First-principles data

a mean-field microkinetic model on rev-vdW-DF2 (worse than guessing on published processes) run on thermal ALD of Rh on Rh(111) from Rh(hfac)(CO)2, then CH3CH(CH3)OH, doses: 10 Pa for 2 s then 100 Pa for 10 s, with 5 s purges, hfac: hexafluoroacetylacetonate (remark: this model missed its lab check; the model has no sink for the precursor's carbon, so any that stays limits growth; no growth of Rh, with solid RhF3 favoured; that may be false, as this functional puts deposition too far uphill) finished: net GPC (Rh, 300 °C) = 0.00 atoms/nm², net GPC (Rh, 400 °C) = 0.00 atoms/nm²